intermetallic Ru4RhAl5 (space group P4/mmm, No. 123) by GGA-PBEsol => lowest zone-center optical phonon frequency (negative if imaginary) 86.38 cm-1, phonon contribution to the basal-plane electrical resistivity at 300 K 7.726 μΩ-cm, phonon-limited electrical resistivity ρc at 300 K 12.92 μΩ-cm, electron-phonon coupling constant λ 0.304, electronic mean free path ℓ at 300 K 9.787 nm
cesium rubidium sulfide CsRbS (space group P4_2/mmc, No. 131) by GAM => lowest zone-center optical phonon frequency (negative if imaginary) 24.52 cm-1
lithium lutetium scandium selenide Li3Lu2ScSe6 (space group P-31m, No. 162) by MACE-MPA-0 (machine-learned potential) => lowest zone-center optical phonon frequency (negative if imaginary) 61.04 cm-1
Nb4Se3S (space group P-6m2, No. 187), at 5 GPa by r²SCAN => lowest zone-center optical phonon frequency (negative if imaginary) 94.06 cm-1